## Si2Cl6 adsorbed on hydroxylated monoclinic HfO2(-111), with 2.3 terminal OH and 2.3 bridging OH per nm², coverage 0.76 per nm², intact
HSE06-D3//r²SCAN+rVV10 results
remark: not checked against measurements; partly dissociated, with a bond stretched by over 18%; at best metastable, as a reacted form is lower in r2SCAN+rVV10
adsorption energy (negative if bound): -2.30 eV

## atomic H adsorbed on α-quartz SiO2(10-10) with 7.6 vicinal silanols per nm², coverage of 0.76 nm⁻²
r²SCAN+rVV10 results
remark: this method missed its lab check
adsorption energy (negative if bound): -0.09 eV
adsorption energy (against half a free H2 molecule): 2.25 eV

## SiH3 adsorbed on Ru(0001), with a full layer of H in fcc hollows, coverage 0.99 per nm², intact
vdW-DF2 results
remark: not checked against measurements; a bond of the surface opens
adsorption energy (negative if bound): -1.17 eV

## MoO2Br2 adsorbed on Mo(110) precovered with 10.7 NH per nm², 1.12 nm² cell
rev-vdW-DF2 results
remark: this method missed its lab check on clean surfaces; the layer rearranges into a higher form than its reference, and a lower one may exist
adsorption energy (negative if bound): -2.79 eV

## Pt(acac)2 on the hydroxylated α-Al2O3(0001) surface with 15.3 bridging OH per square nanometre, molecularly adsorbed at 0.73 per nm²
HSE06-D3//r²SCAN+rVV10 results
remark: not checked against measurements
adsorption energy (negative if bound): -1.79 eV

## SiF2 adsorbed on clean Si(100)-(2×2), primitive cell, buckled dimers, molecularly adsorbed at 0.85 per nm²
ωB97M-V//r²SCAN+rVV10 results
remark: the same calculation in r2SCAN+rVV10 missed its lab check
adsorption energy (negative if bound): -1.90 eV

## Al(CH3CH(CH2)CH3)2F adsorbed on Al-terminated Al3Ta(110)
optB88-vdW//rev-vdW-DF2 results
remark: the same calculation in rev-vdW-DF2 missed its lab check
adsorption energy (negative if bound): -1.97 eV
formation energy (against Al(s), CH4(g), HF(g) and H2(g)): 1.57 eV